Calculated properties

Crystal, Space group, Functional, Mean nearest-neighbour (NN) distance of ruthenium for a coordination number of 12 [Å]
orthorhombic Ir₂Ru₄CrTi, "Cmmm, orthorhombic", r2SCAN, 2.685